Simulation summary

Cl adatom on clean Mo(110) (coverage 0.89 per nm²) was studied in r²SCAN+rVV10, where its d_min(Cl_ads-Mo_surf) equals 2.50 Å.